First-principles data

With HSE06//r2SCAN+rVV10, we obtain for hydroxylated monoclinic HfO2(001) with a bridging OH coverage of 7.6 per nm², in which 5.7 OH per nm² have been replaced by Br (1.05 nm² cell) a highest occupied level of the slab's upper half (relative to vacuum) of -7.69 eV and a lowest unoccupied level of the slab's upper half (relative to vacuum) of -3.40 eV. With RPBE//r2SCAN+rVV10, we obtain for the reaction Al* + 3 F* + 2 THF(g) → Al vacancy + AlF3(THF)2(g) at a top Al atom (originally bonded to 5 F) on 5-fold site of α-AlF3(01-12) (1.92 nm² cell) (remark: not checked against measurements) an overall reaction energy per atom removed of 1.83 eV. Calculations on gaseous MoF4 (name: molybdenum tetrafluoride) with binary-encounter-Bethe (BEB) theory on Hartree-Fock orbitals with an ωB97M-V threshold (remark: not checked against measurements; Hartree-Fock's electronic state may differ from DFT's) yield an electron-impact ionization rate coefficient (Maxwellian electrons, kT = 2 eV) of 6e-17 m³/s, an electron-impact ionization rate coefficient (Maxwellian electrons, kT = 3 eV) of 5.2e-16 m³/s, an electron-impact ionization rate coefficient (Maxwellian electrons, kT = 5 eV) of 4.2e-15 m³/s and an electron-impact ionization rate coefficient (Maxwellian electrons, kT = 10 eV) of 3e-14 m³/s. With DFT (PBEsol), we obtain for α-PbO2-type TiO2 with 2 La for Ti and 1 O vacancy in 8 formula units (lowest arrangement found, stress-free) (remark: the same calculation in r2SCAN+rVV10 missed its lab check; the rutile cell is probably only metastable; the rutile cell is partly reconstructed; the α-PbO2-type cell is probably only metastable; the α-PbO2-type cell is partly reconstructed; these methods wrongly put other TiO2 phases below rutile; the α-PbO2-type cell's phonons weren't tested) an energy relative to the rutile phase of -132.0 meV per formula unit. Calculations on Re-doped 2H-MoSe2 (P63/mmc) with 2% of Mo sites substituted (3.2×10²⁰ cm⁻³) (bulk layered crystal, periodic array of neutral dopants, at the undoped r2SCAN+rVV10 lattice, no spin-orbit coupling) with TASK on r2SCAN+rVV10 geometries (remark: not checked against measurements; its carriers are neither clearly free nor bound) yield a shift of the valence band edge on doping (aligned at the host's cores) of -0.017 eV, a spectral weight kept by the valence band edge of 99 %, a share of the valence band edge on Re of 1.0 % and a spin splitting of the valence band edge (minority minus majority) of 0.015 eV. Calculations on the reaction CH2CHCH* → CHCHCH* + H* on Rh(211) with r2SCAN+rVV10//rev-vdW-DF2 (remark: not checked against measurements; the slab's lower magnetic state isn't used) yield a reaction energy (each species adsorbed separately) of -0.38 eV. Calculations on an O vacancy in amorphous In-Ga oxide (In:Ga = 1:2) (180-atom sample no. 4) with r2SCAN + transition-state theory (remark: a learned potential made the glass; not checked against measurements; corrected for the glass's own relaxation) yield an activation energy of the defect's diffusivity (charge +2, 100 to 400 °C) of 1.05 eV and a log10 of the diffusivity's Arrhenius prefactor in cm²/s (charge +2, 100 to 400 °C) of -2.2. Calculations on the gas-phase dissociation TaF4(OSiMe3)⁻ → TaF3(OSiMe3)⁻ + F with ωB97M-V//ωB97X-D3(BJ) (remark: not checked against measurements) yield a dissociation energy at 0 K of 5.27 eV. Calculations on tetragonal (P42/nmc) ZrO2 with Sn on 3.12% of the cation sites (stress-free, one quasi-random Zr31SnO64 cell) with DFT-LDA (remark: the same calculation in r2SCAN+rVV10 missed its lab check) yield an energy relative to the polar Pca21 phase of 9.6 meV per formula unit. With r2SCAN-D4//ωB97X-D3(BJ), we obtain for the gas-phase ion-pair dissociation e⁻ + IF6 → IF5⁺ + F⁻ + e⁻ (remark: not checked against measurements) a thermochemical threshold energy at 0 K of 10.49 eV. With B2GP-PLYP-D3(BJ)//ωB97X-D3(BJ), we obtain for dissociative electron attachment to gas-phase MnBr(CO)4 yielding Br⁻ and Mn(CO)4 (remark: not checked against measurements; a ground state's spin is unsure; spin-contaminated) a thermochemical threshold energy at 0 K of 0.25 eV. Calculations on a shorted capacitor of wurtzite AlN (0001) between Ni-ended NiAl(001) electrodes (8 cation planes thick, CsCl-type NiAl strained to fit the film, abrupt single-domain model) with PBEsol with a finer k-mesh on r2SCAN+rVV10 geometries (remark: the same calculation in r2SCAN+rVV10 missed its lab check; the electrode is strained by up to 6.0%; includes any change in the interface's bonding) yield a change in the electron barrier on polarization switching (pointing away from the electrode minus toward it) of 0.57 eV. With HSE06 on r2SCAN+rVV10 geometries, we obtain for wurtzite ZnO with 25% Ca on the cation sublattice ((0001) film at 0% biaxial strain, one quasi-random Zn36Ca12O48 cell) (remark: this method missed its lab check) a calculated band gap (counting any defect levels) of 3.15 eV. With rev-vdW-DF2, we obtain for the reaction HCHO* → CH2* + O* on Al-terminated RuAl(100) a C-O distance in the transition state (breaking bond) of 2.31 Å, a magnitude of the transition state's imaginary frequency (rigid slab) of 233 cm-1, a net Bader charge on the adsorbate in the transition state of -2.14 e and a zero-point correction to the forward barrier of -0.09 eV. With HSE06 on r2SCAN geometries, we obtain for a Ga atom (bonded to 4 O at 1.81 to 1.89 Å) in amorphous InGaZnO4 (cooled at 270 K/ps) (defect-free, quenched sample 7) (remark: such values missed their lab check; a learned potential made the glass) a quadrupole coupling C_Q of ⁷¹Ga of 17.2 MHz. Calculations on Si (Fd-3m) with Al on 1.56% of the Si sites (7.7×10²⁰ cm⁻³) (periodic array of neutral dopants, at the undoped r2SCAN lattice, no spin-orbit coupling) with r2SCAN meta-GGA (remark: not checked against measurements) yield a Fermi level below the valence band edge (undoped host with as many holes in rigid bands) of 0.257 eV and a density of states at the Fermi level (undoped host with as many holes in rigid bands) of 4.7e+21 per eV per cm³.